Q: What does r2SCAN+rVV10 give for a rearranged form of bare monoclinic ZrO2(001), after adsorbing 11.2 HCl per nm² (1.07 nm² cell) (remark: a rebuilt layer, which a real surface needn't reach)?
A: The Q_Bader (mean, before modification) of surface O that ends up bonded to 1 added H is -1.27 e, the mean net atomic charge (Bader) after modification, surface O with 1 added H neighbours is -1.30 e, the mean O–Zr back-bond length before modification, for back bonds that stay intact, surface O bonded to 1 of the added H is 2.034 angstrom and the avg. O-Zr back bond length, modified surface, intact bonds, surface O with 1 added H is 2.129 angstrom.

Task: estimate the harmonic transition-state theory on RPBE//rev-vdW-DF2 result for Pt(CH2CHCH2)* + O* → Pt* + CH2CH(CH2)O* on Pt(111) (remark: the saddle has no imaginary mode on a rigid slab; the saddle is only one stage's, and another may be higher; the barrier may be too low, as DFT didn't follow the whole path; DFT didn't follow the whole path).
Answer: log10 of the forward reaction rate per site in s⁻¹ at unit coverages and 200 °C -14.8, log10 of the forward reaction rate per site in s⁻¹ at unit coverages and 300 °C -10.1, log10 of the forward reaction rate per site in s⁻¹ at unit coverages and 400 °C -6.9 and lg(k_rev/s⁻¹) at 300 °C, site-normalised, unit coverages -3.1

Q: What does r2SCAN+rVV10//rev-vdW-DF2 give for the reaction TaI5* → TaI4* + I* on Al-terminated Al3Ta(110) precovered with 3.6 CH3CH(CH2)CH3 per nm² (1.4 nm² cell) (remark: the same calculation in rev-vdW-DF2 missed its lab check on clean surfaces' barriers; the layer rearranges into a higher form than its reference, and a lower one may exist; the top lies below the separated reactants or products)?
A: The ETS − EIS, with the adsorbed reactant as initial state is -0.01 eV.

Task: estimate the harmonic transition-state theory on r2SCAN+rVV10//rev-vdW-DF2 result for the reaction HI* → H* + I* on Ru(0001) precovered with 2.5 acac per nm² (1.59 nm² cell, acac: acetylacetonate) (remark: the same calculation in rev-vdW-DF2 missed its lab check on clean surfaces' barriers; an adsorbed state may be short-lived; only a state on top of the layer, and a chemisorbed one may have been missed; the layer rearranges into a higher form than its reference, and a lower one may exist; a lower path, on which other bonds change too, may exist; the saddle is mainly another motion than the bond's breaking).
Answer: log₁₀ of the forward rate constant kf (s⁻¹) at 200 °C 9.1, log₁₀ of the forward rate constant kf (s⁻¹) at 300 °C 9.7 and log₁₀ of the forward rate constant kf (s⁻¹) at 400 °C 10.1

Task: estimate the DFT (r2SCAN) result for cleavage on the (001) plane of SiO2 in P42/mnm (rutile-type structure, cut between atomic planes 1.33 Å apart, with Si and O outermost on both sides) (remark: not checked against measurements; may depend on the slab's thickness).
Answer: relaxed work of separation W_sep in the 1×1 surface cell (both surfaces combined) 5.83 J/m2

Task: estimate the hybrid DFT (HSE06) result for the V_B-Mg_B complex in c-BN (charge -1, spin 1/2, about C1 symmetry, nucleus: N with 4 B at 1.55 to 1.58 Å, 2.42 Å from the atom with the most spin) (remark: the ground state is unsure).
Answer: ¹⁴N A-tensor eigenvalue of smallest magnitude 4.35 MHz, ¹⁴N A-tensor eigenvalue of intermediate magnitude 4.42 MHz, largest-magnitude principal value of the ¹⁴N hyperfine tensor 11.7 MHz and part of the ¹⁴N hyperfine constant a_iso due to core-electron spin polarization -2.22 MHz

Task: estimate the r2SCAN with HSE06 band edges + a polaron self-interaction correction result for Li on B's site in Al7BN8 in Cm (an ordered alloy).
Answer: ZPL energy for electron capture by the -1 charge state 3.33 eV, lattice relaxation energy for electron capture by the -1 charge state 0.75 eV, average phonon energy for electron capture in charge state -1 81 meV, lower limit on the Huang–Rhys factor for electron capture by a center of charge -1 9.2, classical energy barrier to non-radiative electron capture by the defect in charge state -1 2.24 eV and full width at half maximum of the emission band at room temperature for electron capture at charge -1 0.61 eV

Q: What does DFT (r2SCAN) give for an O atom (bonded to 1 In and 2 Ga; 2.12 Å from the defect) at an O vacancy holding one H (charge +1; as H on metal; the missing O was bonded to 3 Ga; nearest metals Ga at 1.7 Å, Ga at 2.0 Å, Ga at 2.3 Å, Ga at 3.3 Å and In at 3.5 Å) in amorphous In-Ga oxide (In:Ga = 1:1) (remark: not checked against measurements; a learned potential made the glass; without the cell's charged background, about 0.2 eV higher per unit of positive charge; with the core hole its sign may differ)?
A: The ΔEB(O 1s, initial state) with respect to the pristine-film O average is -0.10 eV and the initial-state oxygen 1s core-electron binding energy minus that of the same atom without the defect is 0.22 eV.

Task: estimate the r2SCAN+rVV10 result for the band of the bend of OH bonded to Si (9 modes per cell) at the reacting site before the step O-H* + MoO2Cl2 → O-MoO2Cl* + HCl on OH-terminated 4H-SiC(0001) (one OH per surface Si atom) (1.0 nm² surface cell) (remark: an idealized termination).
Answer: ω_harm (lowest mode of the band) 990 cm^-1, ν̃_harm of the band's highest-wavenumber component 1054 cm^-1, harmonic wavenumber ν̃ probed by a surface-normal electric field 1054 cm^-1 and harmonic vibrational frequency (E ∥ surface) 1048 cm^-1

Task: estimate the DFT (r2SCAN) result for Hf0.5Zr0.5O2:(Y,W) in the polar Pca2₁ phase, on 6.25% and 3.12% of cation sites respectively (fully relaxed, one Zr15Hf14Y2WO64 special quasirandom structure (SQS), single-domain, x_1 along the long axis and x_3 along P, with P referenced to fluorite) (remark: not checked against measurements).
Answer: d33 -1.8 pm/V, d31 -5.2 pm/V, d32 -2.3 pm/V, d15 -4.1 pm/V, d24 7.6 pm/V and d33,f with in-plane substrate clamping, along c -3.92 pm/V

Task: estimate the PW6B95-D3(BJ)//ωB97X-D3(BJ) result for the gas-phase protolysis WF6 + CH3SH → W(CH3S)F5 + HF (remark: the same calculation in ωB97M-V missed its lab check on activation energies).
Answer: ΔH‡ (298 K, singlet path, vs. separated reactants) 86.5 kJ mol⁻¹

Task: estimate the DFT (r2SCAN) result for an In atom (bonded to 6 O; 2.82 Å from the defect) at interstitial H (charge +1; as a hydroxyl; nearest metals In at 2.4 Å, In at 2.4 Å, In at 2.8 Å, In at 2.9 Å and In at 2.9 Å) in amorphous In-Ga oxide (In:Ga = 3:1) (remark: not checked against measurements; a learned potential made the glass; without the cell's charged background, about 0.2 eV higher per unit of positive charge; with the core hole its sign may differ).
Answer: ΔEB(In 1s, initial state) with respect to the pristine-film In average 0.27 eV and initial-state indium 1s core-electron binding energy minus that of the same atom without the defect 0.34 eV

Q: What does ωB97M-V/SMD//B3LYP-D4 give for the aqueous cleavage of the Ge-Si bond of GeH(SiH3)2-SiH3 (a cluster model of SiGe) by F⁻ with NH4⁺ (3 further explicit waters, etchant at 1 mol/L, its parts already together, direct path with no adduct) (remark: this method missed its lab check)?
A: The E_elec(RC) rel. to isolated reactants is -25.8 kJ mol⁻¹, the electronic energy of the first transition state relative to the separated reactants (Ge-F forms, Ge-O forms and Ge-Si breaks) is 121.0 kJ/mol, the electronic energy of intermediate IM (target bond cleaved, entering group bonded to the central atom) measured from the separated-reactant limit is 118.2 kJ mol⁻¹, the electronic energy of TS2 (H transfer) relative to the separated reactants is 129.5 kJ mol⁻¹ and the electronic energy of the post-reactive complex measured from the reactants at infinite separation is 5.0 kJ mol⁻¹.

Q: What does HSE06 on r2SCAN geometries give for an O atom (bonded to 4 Zn; 3.07 Å from the defect) at an O vacancy holding one H (charge +1; as H on metal; the missing O was bonded to 1 Ga and 2 Zn; nearest metals Ga at 1.7 Å, Zn at 1.9 Å, Zn at 2.1 Å, Ga at 3.2 Å and Zn at 3.2 Å) in Ga-Zn-O in the amorphous phase (Ga:Zn at. ratio 1:5) (remark: such values missed their lab check; a learned potential made the glass)?
A: The ¹⁷O C_Q is -2.04 MHz.

Q: What does ωB97M-V/SMD//B3LYP-D4 with no outer waters give for the aqueous conversion of [Y(C2H4NO2)2(H2O)4]⁺ (dodecahedral, singlet, ligand bound by 2 amine N and 2 carboxyl O) to [Y(C2H4NO2)2(H2O)5]⁺ (capped square antiprismatic, singlet, ligand bound by 2 amine N and 2 carboxyl O) (balanced by liquid water; ligand, in any protonation state: glycinate) (remark: not checked against measurements)?
A: The standard Gibbs free energy change at 25 °C is 18.5 kJ mol⁻¹.

Q: What does r2SCAN+rVV10//rev-vdW-DF2 give for SiF3I on the Co/Si-terminated (110) surface of CoSi2 (remark: the same calculation in rev-vdW-DF2 missed its lab check on binding energies)?
A: The adsorption free energy in the harmonic approximation at 200 °C and 10 Pa is 0.66 eV, the adsorption free energy in the harmonic approximation at 300 °C and 10 Pa is 0.90 eV and the adsorption free energy in the harmonic approximation at 400 °C and 10 Pa is 1.14 eV.